Simulation summary

Crystal	Symmetry	Case	Theory	Remark	Result
Hf$_2$Zr$_5$C$_7$	R$\bar{3}$m	neutral carbon vacancy (site 2 of 4), periodic cell with 42 atoms	r2SCAN	-	mean outward shift of the defect site's first shell of neighbours 0.111 Å; largest shift of a host atom 0.112 Å
Y$_4$SiSeS$_2$	P2/m	zirconium incorporated on the yttrium sublattice (next to 3 S, 1 Se and 2 Si), 1 out of 16	r2SCAN+SOC	doubtful: it includes the strain energy of another functional's geometry	substitution energy 1.2 eV
AgGaSTe(010) slab	Cc	8.4 Å thick	HISS	-	ionization energy 6.2 eV
Zr3RuRh2	P-3m1	Ti substituting for Zr (next to 5 Rh and 3 Ru), 1 in 18	r2SCAN+D3(BJ)+SOC	doubtful: it includes the strain energy of another functional's geometry	substitution energy 0.2 eV
Sr$_3$WO$_6$	R$\bar{3}$	tantalum incorporated on the tungsten sublattice (site 1 of 2), 1 out of 4	HLE17	-	net spin moment of the cell 1 μB; largest spin moment on one atom 0.111 μB
ZrNbTe4	P-3m1	neutral Zr vacancy, 24-atom cell, from the pure elements	HSE06+D3(BJ)	doubtful: it includes the strain energy of another functional's geometry	formation energy 5.7 eV
LaYOs$_4$	F$\bar{4}$3m	zirconium incorporated on the yttrium sublattice, 1 out of 4	BLYP	doubtful: it includes the strain energy of another functional's geometry	substitution energy 0.3 eV
TiVRuSn	F-43m	-	vdW-DF-cx	-	density of states within about 0.2 eV of the Fermi level 0.291 states/eV per atom; mean Fermi velocity 2.270 10⁵ m/s; spin polarisation near the Fermi level -45.20 %; largest spin moment on one atom 2.212 μB